When XeF2 adsorbate on the unpassivated Ta-terminated θ-TaN(0001) surface (coverage 1.12 per nm², reacted: split into Xe (on Ta) and 2 × F (on Ta), 2 Xe-F bonds opened) is calculated with r2SCAN+rVV10 (remark: the surface is metastable, as it has a lower form), the nonlocal vdW term of the adsorption energy is -0.33 eV.
When Cl2 adsorbed on bare Al(111) (coverage 0.91 per nm², reacted: split into 2 × Cl (on Al), 1 Cl-Cl bond opened) is calculated with r2SCAN+rVV10, the nonlocal vdW term of the adsorption energy is -0.15 eV.
When InMe3 adsorbed on bare NiAl(110) (coverage 1.08 per nm², reacted: split into InC2H6 (on Al and Ni) and CH3 (on Al and Ni), 1 In-C bond opened) is calculated with r2SCAN+rVV10, the nonlocal vdW term of the adsorption energy is -0.50 eV.
We ran r2SCAN+rVV10 on GeI4/Cu(111), clean surface (coverage 1.14 per nm², reacted: split into GeI (on Cu) and 3 × I (on Cu), 3 Ge-I bonds opened) and found that its nonlocal vdW term of the adsorption energy is -1.15 eV.
We ran r2SCAN+rVV10 on atomic H adsorbed on fluorinated bixbyite In2O3(111), with 3.4 bridging F per nm² (θ = 0.56 nm⁻²) (remark: a self-trapped state could be lower; the gap nearly closes, so it's sensitive to the cell and method) and found that its nonlocal vdW term of the adsorption energy is -0.04 eV, its ΔZPE_ads is 0.31 eV and its highest harmonic vibrational frequency of the adsorbate is 3627 cm^-1.
We ran r2SCAN+rVV10 on AlMe3 adsorbed on fluorinated anatase TiO2(101), with 5.2 terminal F and 5.2 bridging F per nm² (molecular adsorption, coverage 0.86 nm⁻²) (remark: the gap nearly closes, so it's sensitive to the cell and method; at best metastable, as a reacted form is lower in r2SCAN+rVV10) and found that its nonlocal vdW term of the adsorption energy is -0.29 eV.
When CF3COOH on a β-Si3N4(0001) substrate with NH2 and NH areal densities of 6.0 and 6.0 nm⁻², respectively (coverage 0.67 per nm², reacted: split into C2O2F3 (unbound) and H (on N), 1 O-H bond opened) is calculated with r2SCAN+rVV10, the nonlocal vdW term of the adsorption energy is -0.29 eV.
We ran r2SCAN+rVV10 on XeF2 on O-terminated TiN(111), with 1 ML O in the next-layer N sites and 1/3 of the O atoms capped by H (coverage 1.08 per nm², reacted: split into Xe (unbound) and 2 × F (on Ti), 2 Xe-F bonds opened) (remark: an idealized termination) and found that its nonlocal vdW term of the adsorption energy is -0.10 eV.